Crystal, Symmetry, Theory, Result
monoclinic EuAsO2I, P21/m, r²SCAN shifted to the HSE06 gap, long-wavelength limit of the optical refractive index n∞ 2.11; high-frequency dielectric constant ε∞ 4.44; real refractive index (589 nm) 2.29; long-wavelength refractive-index anisotropy 0.113; birefringence at a wavelength of 589 nm 0.179; direct absorption onset at α = 1 μm⁻¹ 2.33 eV
Rb2KCeF6, P21/c, r²SCAN+U shifted to the HSE06 gap, long-wavelength limit of the optical refractive index n∞ 1.43; high-frequency dielectric constant ε∞ 2.04; real refractive index (589 nm) 1.44; long-wavelength refractive-index anisotropy 0.004; birefringence at a wavelength of 589 nm 0.004; Abbe coefficient 82
orthorhombic Ag3RhF6, Fmmm, r²SCAN shifted to the HSE06 gap, long-wavelength limit of the optical refractive index n∞ 1.81; high-frequency dielectric constant ε∞ 3.26; real refractive index (589 nm) 1.86; long-wavelength refractive-index anisotropy 0.135; birefringence at a wavelength of 589 nm 0.172; direct absorption onset at α = 1 μm⁻¹ 3.20 eV
orthorhombic C12H18AgN5O3S, Pmn21, r²SCAN+rVV10 shifted to the HSE06 gap, long-wavelength limit of the optical refractive index n∞ 1.73; high-frequency dielectric constant ε∞ 2.99; real refractive index (589 nm) 1.76; long-wavelength refractive-index anisotropy 0.126; birefringence at a wavelength of 589 nm 0.148; Abbe coefficient 29
MnZrO4, P2/c, r²SCAN+U shifted to the HSE06 gap, long-wavelength limit of the optical refractive index n∞ 2.40; high-frequency dielectric constant ε∞ 5.77; real refractive index (589 nm) 2.51; long-wavelength refractive-index anisotropy 0.155; birefringence at a wavelength of 589 nm 0.175; Abbe coefficient 16
tetragonal BaMg2H6, P4/mmm, r²SCAN shifted to the HSE06 gap, long-wavelength limit of the optical refractive index n∞ 1.85; high-frequency dielectric constant ε∞ 3.44; real refractive index (589 nm) 1.91; long-wavelength refractive-index anisotropy 0.036; birefringence at a wavelength of 589 nm 0.043; Abbe coefficient 22
monoclinic Rb3MoF7, Cm, r²SCAN+U shifted to the HSE06 gap, long-wavelength limit of the optical refractive index n∞ 1.52; high-frequency dielectric constant ε∞ 2.30; real refractive index (589 nm) 1.53; long-wavelength refractive-index anisotropy 0.031; birefringence at a wavelength of 589 nm 0.034; Abbe coefficient 61
C12H16Cu3N16O2, C2/m, r²SCAN+rVV10 shifted to the HSE06 gap, long-wavelength limit of the optical refractive index n∞ 1.79; high-frequency dielectric constant ε∞ 3.22; real refractive index (589 nm) 1.90; long-wavelength refractive-index anisotropy 0.148; birefringence at a wavelength of 589 nm 0.211; direct absorption onset at α = 1 μm⁻¹ 2.54 eV